PbH4 in I-43m by MACE-MPA-0+D3(BJ) (machine-learned potential) => atomic volume 20.0 Å3/atom
cubic FeRuTiGe in F-43m by r²SCAN => onset of the high-absorption region (α ≥ 10/μm) 1.242 eV, R(589 nm) 56.44 %, optical constant k at λ = 589 nm 2.320, n at 193 nm 1.466
tetragonal WCaSe4 in I4_1/a by PET-MAD-S 1.6 (machine-learned potential) => second-order elastic constant C44 12.18 GPa, Voigt-Reuss-Hill Poisson ratio ν_VRH 0.336, longitudinal sound speed in the polycrystalline material 3.227 km s⁻¹, speed of sound (shear waves, polycrystal) 1.604 km s⁻¹, Debye characteristic temperature from elastic data 177.6 K
triclinic ordered Mg1.5Zn0.5PbS2Se in P1 by r2SCAN-L (remark: doubtful: it includes the strain energy of another functional's geometry) => ΔHf -1.08 eV/atom